Q: What does DFT-r2SCAN give for substitutional F on the C site at the Si core of the basal 90° Shockley partial dislocation in SiC [P6<sub>3</sub>mc] (4H polytype, Burgers vector 1/3⟨1-100⟩, line along ⟨11-20⟩, glide plane (0001), core structure: glide set, with the double-period reconstruction, one defect per 12.3 Å of line) (remark: this method missed its lab check in Si)?
A: The defect–dislocation interaction energy, attraction counted as positive, Fermi energy 0.48 eV above the valence band edge is 1.82 eV and the defect–dislocation interaction energy, attraction counted as positive, Fermi energy 2.4 eV above the valence band edge is 3.41 eV.

Q: What does PBEsol ΔSCF on r2SCAN+rVV10 geometries give for an F atom (bonded to Si, and to Al of the surface; F-Si 1.81 Å, F-surface Al 1.76 Å; one of 2 alike) of intact adsorbed SiF4 on amorphous Al2O3 with 7.2 F per nm² (coverage 0.90 per nm²) (remark: its lab check passed, but had no case like this; one small patch, and a learned potential made the glass; the surface is metastable, as it has a lower form; at best metastable, as a reacted form is lower; a bond of the surface opens)?
A: The F 1s XPS peak position on a binding-energy scale zeroed at the adsorbate-free surface's vacuum level and calibrated with one measured line is 693.97 eV.

Task: estimate the DFT-r2SCAN result for the Σ7 (41-50) twin boundary in WC-type TaN (remark: not checked against measurements; a lower structure may exist).
Answer: work of separation into two free surfaces 3.90 J/m^2

Task: estimate the r2SCAN-D4//ωB97X-D3(BJ) result for the gas-phase ion-pair formation e⁻ + OsMe → Os⁺ + CH3⁻ + e⁻ (remark: not checked against measurements).
Answer: 0 K thermochemical threshold energy 11.06 eV

Q: What does r2SCAN+rVV10 with HSE06 band edges give for the C<sub>Ge</sub> defect in Ge<sub>4</sub>Se<sub>3</sub>S [P-1] (chemically ordered alloy, 2i site, 3 Se neighbors, mean bond length 2.55 Å)?
A: The lowest value of q among the stable charge states is 0.00 e.

Task: estimate the scalar-relativistic CCSD(T) result for the arsenic–molybdenum neutral-atom pair in isolation (lowest state found, referenced to the free atoms) (remark: not checked against measurements; less sure, as one determinant describes the pair poorly).
Answer: V(r = 1.2 Å) 68.09 eV

Q: What does ωB97M-V/SMD//B3LYP-D4 give for the aqueous cleavage of the Sn-O bond of Sn(CH3)(OH)2-OSn(OH)2CH3 (a cluster model of a tin-oxo resist) by Cl⁻ (3 further explicit waters, etchant at 1 mol/L, a path on which the metal first binds the new group) (remark: this method missed its lab check; includes the metal's uptake of water; the metal may hold too few waters; forms with a further bridge, which can be much lower, were left out)?
A: The electronic energy of the reactant complex relative to the isolated reactants is -63.1 kJ/mol, the electronic energy of the first saddle point (Sn–Cl bond formation) measured from the separated reactants is -66.5 kJ/mol, the E<sub>el</sub>(intermediate) − E<sub>el</sub>(separated reactants) with the bond intact and a new non-H2O ligand on the metal is -99.9 kJ/mol, the electronic energy ΔE of the second TS (rupture of the Sn–O bond) measured from the separated reactants is -57.9 kJ/mol and the relative electronic energy of the product complex (separated reactants set to zero) is -72.7 kJ/mol.

Q: What does scalar-relativistic r2SCAN give for the fluorine–magnesium neutral-atom pair in isolation (head-on impact, CM-frame energies, lowest electronic state obtained) (remark: not checked against measurements)?
A: The turning-point distance for a collision energy of 1 eV is 1.285 angstrom, the turning-point distance for a collision energy of 3 eV is 1.239 angstrom, the turning-point distance for a collision energy of 10 eV is 1.133 angstrom, the turning-point distance for a collision energy of 30 eV is 0.977 angstrom, the turning-point distance for a collision energy of 100 eV is 0.716 angstrom and the turning-point distance for a collision energy of 300 eV is 0.4916 angstrom.

Task: estimate the HSE06 at r2SCAN's lattice result for the (H<sub>i</sub> + F<sub>O</sub>) complex in sinoite (Si<sub>2</sub>N<sub>2</sub>O) (charge -2, C1 symmetry, local vibrational mode: the only one, mainly a stretch of Si-H) (remark: the structure may be metastable in r2SCAN).
Answer: harmonic wavenumber 1802 1/cm

Task: estimate the r2SCAN+rVV10 with its own Born charges and ε∞ result for perovskite-type SrSnO<sub>3</sub> (single-domain Pnma film, (110) epitaxy, isotropic in-plane strain 0%, pseudocubic b ≥ a, lattice vectors held fixed, 0 K) (remark: not checked against measurements; functionals give different space groups).
Answer: static dielectric tensor component ε<sub>aa</sub> 16.7, static dielectric constant along b 15.7 and static k value in the c direction 15.0

Q: What does ωB97M-V//r2SCAN+rVV10 give for (dimethylamino)trimethylsilane adsorbed on amorphous SiO<sub>2</sub> with 4.1 OH/nm² (supercell area of 1.45 nm²) (remark: not checked against measurements; one patch of a glass that a learned potential made; the slab has a lower form)?
A: The molecular E<sub>ads</sub>, negative for exothermic adsorption is -1.06 eV.

Task: estimate the RPBE ΔSCF on r2SCAN+rVV10 geometries result for a C atom (in C5H5Mg; bonded to H, 2 C and Mg; one of 5 alike) of reacted MgCp2 (split into C5H5Mg (on Cu) and C5H5 (on Cu)) on bare Cu(111) (coverage 1.14 per nm²) (remark: not checked against measurements; other products may be lower; a charge-transfer final state, so the main line may lie higher).
Answer: core-level C 1s binding-energy shift (relative to C bonded to H, 2 C and Mg in gaseous MgCp2, after adding the adsorbate-free surface's work function) -0.73 eV

Task: estimate the DFT-HSE06 result for Y3Pd2 [R-3] (r2SCAN structure) (remark: a lower, magnetic state may exist).
Answer: mean Fermi velocity v<sub>F</sub> 2.29 ×10⁵ m/s

Q: What does harmonic transition-state theory on rev-vdW-DF2 give for the reaction RhO(Cp)* → Rh(Cp)* + O* on Rh(211) (remark: this method missed its lab check on barriers; the barrier may be far too high, as the path may not begin at the reactant's lowest pose)?
A: The log10 of the reverse rate constant in s⁻¹ at 300 °C, per site at unit coverages is 7.8.

Q: What does DFT-HSE06 give for the Pt<sub>Al</sub> defect in w-AlN?
A: The full width at half maximum of the emission band at 300 K for hole capture at charge -1 is 0.53 eV.

Task: estimate the r2SCAN-D4//ωB97X-D3(BJ) result for an intermediate of the gas-phase ligand exchange Cu(P(CH3)3)Cp + AlH3 → CuH(P(CH3)3) + AlH2Cp (on the singlet surface, new bonds made with the old ones still present) (remark: not checked against measurements).
Answer: H − H(separated reactants) at 298 K -112.5 kJ/mol

Q: What does transition-state theory on rev-vdW-DF2//r2SCAN+rVV10 give for the reaction Ru(C6H6)(chd) → C12H13Ru* + H* (by C-H scission; Ru(C6H6)(chd) = (benzene)(1,3-cyclohexadiene)ruthenium) at a full inhibitor layer of butanethiol (bound by BuSH → C4H9S* + ½ H2; 5.7 per nm²), less one molecule per cell, on bare Ru(0001) surface (in-plane cell area 1.57 nm², pressure of the gas 10 Pa) (remark: not checked against measurements; an unconfirmed saddle; assumes that the H is carried off; with estimated vibrations)?
A: The log10 of the net rate per site in s⁻¹ at 150 °C, for this reaction in the absence of competing ones is -12.9, the log10 of the net rate per site in s⁻¹ at 250 °C, for this reaction in the absence of competing ones is -10.6 and the log10 of the net rate per site in s⁻¹ at 350 °C, for this reaction in the absence of competing ones is -9.1.

Task: estimate the r2SCAN+rVV10 result for an O atom (in C5MoO5; bonded to C; one of 5 alike) of reacted Mo(CO)6 (split into C5MoO5 (on Co and Si) and CO (on Co)) on CoSi<sub>2</sub>(111) without adsorbates, its outer trilayer consisting of one Co plane between two Si planes (adsorbate coverage of 0.91 per nm²) (remark: other products may be lower).
Answer: O–C bond length 1.14 angstrom and vertical distance above the highest heavy atom of the adsorbate-free surface 5.4 angstrom

Q: What does ωB97M-V/SMD//B3LYP-D4 give for the first intermediate in the aqueous cleavage of the Si-Si bond of Si(GeH3)(SiH3)(OH)-SiH3 (a cluster model of SiGe) by F⁻ (3 further explicit waters, etchant at 1 mol/L, associative path; at this point: adduct)?
A: The Wiberg bond order between the central Si and the leaving Si is 0.93, the intrinsic atomic orbital partial charge on the central silicon atom is 0.83 e, the IAO partial charge of the leaving silicon atom is 0.30 e and the bond order (Wiberg) of the new Si–F linkage is 0.38.

Q: What does r2SCAN+rVV10 give for HF adsorbed on Cl-terminated Ge(100)-(2×1) with one Cl per dimer atom (molecularly adsorbed at 0.78 per nm²)?
A: The slab deformation energy is 0.03 eV, the distortion energy of the adsorbate, E<sub>dist</sub>,ads is 0.02 eV, the interaction energy (E<sub>int</sub>) of the distorted fragments, adsorbate and surface is -0.50 eV, the nonlocal dispersion contribution to the adsorption energy is -0.12 eV, the change in zero-point energy upon adsorption is 0.05 eV and the largest harmonic wavenumber of the adsorbed species is 3625 1/cm.

Q: What does DFT-HSE06 give for the (N<sub>O</sub> + Al<sub>Hf</sub>) complex in monoclinic HfO<sub>2</sub> [P2<sub>1</sub>/c] (charge -1, spin 1/2, on the O site with 3 Hf at a mean 2.08 Å, about C1 symmetry, nucleus: O with 4 Hf at 2.12 to 2.27 Å, 3.03 Å from the atom with the most spin) (remark: this charge is never the stable one)?
A: The ¹⁷O HFC principal value A<sub>ii</sub> (lowest in magnitude) is -2.92 MHz, the ¹⁷O A-tensor eigenvalue of intermediate magnitude is -2.96 MHz, the ¹⁷O A-tensor eigenvalue of largest magnitude is -9.30 MHz and the core spin-polarisation contribution to A<sub>iso</sub>(¹⁷O) is 1.47 MHz.

Q: What does DFT-PBEsol give for the RP-type layered perovskite Ca<sub>4</sub>Sn<sub>3</sub>O<sub>10</sub> (fully optimized at 0 GPa, P21/c space group) (remark: not checked against measurements; the Ruddlesden-Popper cell can't hold tilts that may lower it)?
A: The frequency of the lowest optical mode at Γ in the 34-atom cell without LO-TO splitting is 75 1/cm and the maximum optical phonon frequency at Γ (34-atom cell, LO–TO splitting neglected) is 685 1/cm.

Q: What does LDA on r2SCAN+rVV10 geometries give for Sc substituting for Al paired with O substituting for N at the 180° domain wall on (21-30) in wurtzite AlN (IDB* structure, kink-kink separation 2.5 cells, kink-mediated wall motion using the existing kinks, charge q = +1, defect at (0.333, 0.667, 0) + (0.667, 0.333, 0) in nonpolar-parent fractional coordinates, areal density 1/(82 Å²) on the wall) (remark: not checked against measurements; uncorrected for its images' field, which can attract the wall)?
A: The E<sub>bind</sub> (defect–wall, positive when attractive) is 0.241 eV and the absolute energy difference between the two domains is 0.000 eV.

Task: estimate the rev-vdW-DF2//r2SCAN+rVV10 result for a neutral In atom on Si's site in Cl-covered Si(001)-2×1 (2.36 nm² cell) (remark: r2SCAN+rVV10 missed its lab check).
Answer: segregation energy from layer 9 to layer 6, negative if favorable -0.04 eV and segregation energy from the ninth atomic layer to the top atomic layer, with that site's Cl gone to the gas as ½ Cl2 (negative if favourable) 0.97 eV